* Si, substitutional Se dopant ($\mathrm{Se_{Si}}$), lowest-energy configuration for each charge state: HSE (+/0) CTL above the VBM 0.89 eV, pressure coefficient of ε(+1/0) − E$_{V}$ -7 meV/GPa, ∂(E$_{CBM}$ − ε(+1/0))/∂P -10 meV/GPa [experiment: Si (Fd-3m): defect level below the conduction band 306.63 meV, or 0.30663 eV (for Se, neutral substitutional donor, ground state 1s(A1), photothermal ionisation spectroscopy)]
* 4H-SiC (space group P63mc), Sr on C's site, on the 2a site with 4 Si neighbours at a mean 1.89 Å: G₀W₀@r2SCAN + r2SCAN relaxation energies (remark: an unsure finite-size correction; the host's gap may be too narrow; not converged with the cell's size; not checked against measurements) (4+/3+) CTL above the VBM 0.59 eV
* Hf_W–H_ad complex in free-standing monolayer 2H-WS$_{2}$: HSE (remark: the same atoms are lower as another defect; such values missed their lab check) acceptor ionization energy (0/-) 0.84 eV, (0/-) CTL below the CBM 1.52 eV, (0/-1) charge transition level relative to the vacuum level -5.27 eV
* isolated silver adatom on an unsupported 2H-WSe$_{2}$ monolayer: rev-vdW-DF2 (remark: such values missed their lab check) (+/0) CTL above the VBM 0.33 eV, donor ionization energy (+/0) 1.27 eV, (+1/0) charge transition level relative to the vacuum level -4.98 eV, acceptor ionization energy (0/-) 1.56 eV, (0/-) CTL below the CBM 0.04 eV, (0/-1) charge transition level relative to the vacuum level -3.75 eV
* alpha-AlF$_{3}$, Ru in an interstitial position ($\mathrm{Ru_{i}}$): r2SCAN with HSE06 band edges (remark: a lower state may be missing; less sure for a partly filled d or f shell; the host's gap may be too narrow) (+/0) CTL above the VBM 8.01 eV, donor ionization energy (+/0) 2.50 eV, acceptor ionization energy (0/-) 8.45 eV, (0/-) CTL below the CBM 2.07 eV, (-/2-) CTL above the VBM 9.88 eV, (-/2-) CTL below the CBM 0.64 eV
* monoclinic HfO$_{2}$ (space group P2$_{1}$/c, #14), N–Li defect pair ($\mathrm{N_{O}}$–$\mathrm{Li_{i}}$), lowest-energy configuration for each charge state: r²SCAN (remark: the pair may not be bound; not checked against measurements) (3+/2+) CTL above the VBM 0.72 eV, pressure coefficient of ε(+3/+2) − E$_{V}$ 8 meV/GPa, ∂(E$_{CBM}$ − ε(+3/+2))/∂P -3 meV/GPa
* beta-Ga2O3 (space group #12), gallium-site technetium, 6-fold O-coordinated Ga site, mean distance 2.00 Å, total magnetic moment 2 μB for q = +2 and 3 μB for q = +1: HISS (remark: this method missed its lab check) (2+/+) CTL above the VBM 1.09 eV, (2+/+) CTL below the CBM 4.30 eV
* interstitial Mo inside the layer in free-standing monolayer MoSSe (Janus 2H): rev-vdW-DF2 (remark: the same atoms are lower as another defect; such values missed their lab check) acceptor ionization energy (0/-) 1.62 eV, (0/-) CTL below the CBM -0.01 eV, (0/-1) charge transition level relative to the vacuum level -4.24 eV, (-/2-) CTL above the VBM 2.10 eV, (-/2-) CTL below the CBM -0.48 eV, (-1/-2) charge transition level relative to the vacuum level -3.76 eV
* ordered Ge$_{0.25}$Si$_{0.75}$ (space group P$\bar{4}$m2, #115), Sr dopant on a Ge site ($\mathrm{Sr_{Ge}}$), ordered phase of the alloy: r2SCAN with HSE06 band edges (remark: this method missed its lab check) acceptor ionization energy (0/-) 0.58 eV, (0/-) CTL below the CBM 0.34 eV
* Re_Mo–H_ad complex in free-standing monolayer 2H-MoSe$_{2}$: r2SCAN+rVV10 + spin-orbit coupling (remark: the same atoms are lower as another defect; such values missed their lab check) acceptor ionization energy (0/-) 1.97 eV, (0/-) CTL below the CBM -0.50 eV, (0/-1) charge transition level relative to the vacuum level -3.51 eV
* Ir_Mo point defect in suspended monolayer 2H-MoS$_{2}$: dielectric-dependent range-separated hybrid r2SCAN (remark: such values missed their lab check) (2+/+) CTL above the VBM 0.19 eV, (2+/+) CTL below the CBM 2.56 eV, (+2/+1) charge transition level relative to the vacuum level -6.47 eV, (+/0) CTL above the VBM 1.30 eV, donor ionization energy (+/0) 1.45 eV, (+1/0) charge transition level relative to the vacuum level -5.35 eV
* substitutional defect Sn_Si in an unsupported WSi$_{2}$N$_{4}$ sheet one monolayer thick: dielectric-dependent range-separated hybrid r2SCAN (remark: an unsure charge correction; such values missed their lab check) (-/2-) CTL above the VBM 2.01 eV, (-/2-) CTL below the CBM 1.25 eV, (-1/-2) charge transition level relative to the vacuum level -3.78 eV
* gallium nitride (GaN), H–N defect pair ($\mathrm{H_{i}}$–$\mathrm{N_{i}}$), lowest-energy configuration for each charge state: HSE (remark: the pair may not be bound; not checked against measurements) (2+/+) CTL above the VBM 0.05 eV, pressure coefficient of ε(+2/+1) − E$_{V}$ -12 meV/GPa, ∂(E$_{CBM}$ − ε(+2/+1))/∂P 50 meV/GPa
* aluminum nitride (AlN), Mg–vacancy defect pair ($\mathrm{Mg_{Al}}$–$\mathrm{V_{N}}$), lowest-energy configuration for each charge state: HSE (remark: not checked against measurements) (+/0) CTL above the VBM 1.42 eV, pressure coefficient of ε(+1/0) − E$_{V}$ -25 meV/GPa, ∂(E$_{CBM}$ − ε(+1/0))/∂P 69 meV/GPa
* ordered Hf$_{0.5}$Zr$_{0.5}$O$_{2}$ (space group P$\bar{1}$, #2), Ti dopant on a Zr site ($\mathrm{Ti_{Zr}}$), ordered phase of the alloy: r2SCAN with HSE06 band edges (remark: less sure for a partly filled d or f shell; the host's gap may be too narrow; this method missed its lab check) acceptor ionization energy (0/-) 3.99 eV, (0/-) CTL below the CBM 1.39 eV, (-/2-) CTL above the VBM 5.00 eV, (-/2-) CTL below the CBM 0.37 eV
* an adatom of Bi on free-standing monolayer 1T-SnSe2: rev-vdW-DF2 (remark: a shallow level, mostly set by the cell's size; depends on the cell's size; such values missed their lab check) (+/0) CTL above the VBM 0.40 eV, donor ionization energy (+/0) 0.31 eV, (+1/0) charge transition level relative to the vacuum level -5.77 eV
* alpha-Al$_{2}$O$_{3}$, Os dopant on an Al site ($\mathrm{Os_{Al}}$), μ$_{tot}$(q = -4) = 1 μB, μ$_{tot}$(q = -5) = 2 μB, q = -4 in a metastable atomic configuration: r²SCAN (remark: one charge is never the lowest (negative U); the same atoms are lower as another defect; an unsure charge correction; this method missed its lab check) (4-/5-) CTL above the VBM 5.77 eV, (4-/5-) CTL below the CBM 1.38 eV
* β-Si$_{3}$N$_{4}$, O dopant on a N site ($\mathrm{O_{N}}$), on N bonded to 3 Si at 1.73 Å on average, magnetization 1 μB per cell at charge 0 and 0 μB per cell at charge -1: r²SCAN (remark: one charge is never the lowest (negative U); this method missed its lab check) acceptor ionization energy (0/-) 3.20 eV, (0/-) CTL below the CBM 1.79 eV
* Ru_Mo point defect in suspended monolayer 2H-MoTe$_{2}$: rev-vdW-DF2 (remark: such values missed their lab check) acceptor ionization energy (0/-) 1.14 eV, (0/-) CTL below the CBM -0.03 eV, (0/-1) charge transition level relative to the vacuum level -3.94 eV
* indium gallium zinc oxide (InGaZnO$_{4}$) (space group P2/m, #10), Ga–vacancy defect pair ($\mathrm{Ga_{Zn}}$–$\mathrm{V_{O}}$), cation-ordered structure, O site coordinated by 3 In + 1 Zn (mean distance 2.12 Å), total magnetic moment 0 μB for q = +3 and 1 μB for q = +2: DD-r2SCAN (remark: one charge is never the lowest (negative U); the pair isn't bound at some charges) (3+/2+) CTL above the VBM 3.02 eV, (3+/2+) CTL below the CBM 1.07 eV
* bixbyite Y$_{2}$O$_{3}$, W dopant on an Y site ($\mathrm{W_{Y}}$), substitutional site 8a, coordination number 6 with O ligands, mean bond length at the site 2.28 Å: DD-RSH-CAM (remark: spin-orbit coupling matters here, and is left out; less sure for a partly filled d or f shell; the host's gap may be too wide) (3+/2+) CTL above the VBM 3.58 eV, (3+/2+) CTL below the CBM 3.51 eV, (2+/+) CTL above the VBM 4.36 eV, (2+/+) CTL below the CBM 2.72 eV, (+/0) CTL above the VBM 4.96 eV, donor ionization energy (+/0) 2.13 eV
* zincblende BP, Na dopant on a B site ($\mathrm{Na_{B}}$): r2SCAN with HSE06 band edges (remark: not converged with the cell's size) (+/0) CTL above the VBM 0.68 eV, donor ionization energy (+/0) 1.29 eV, acceptor ionization energy (0/-) 1.44 eV, (0/-) CTL below the CBM 0.52 eV
* ordered Sc$_{0.125}$Al$_{0.875}$N (space group Cm, #8), C in an interstitial position ($\mathrm{C_{i}}$), ordered phase of the alloy: G₀W₀@r2SCAN + r2SCAN relaxation energies (remark: a lower state may be missing; an unsure finite-size correction; the host's gap may be too narrow; not converged with the cell's size; not checked against measurements) (4+/3+) CTL above the VBM 1.33 eV, (3+/2+) CTL above the VBM 1.54 eV
* zinc oxide (ZnO), Mn dopant on a Zn site ($\mathrm{Mn_{Zn}}$): DD-RSH-CAM (remark: less sure for a partly filled d or f shell; the host's gap may be too wide; this method missed its lab check) (2+/+) CTL above the VBM 0.40 eV, (2+/+) CTL below the CBM 3.54 eV, (+/0) CTL above the VBM 1.63 eV, donor ionization energy (+/0) 2.31 eV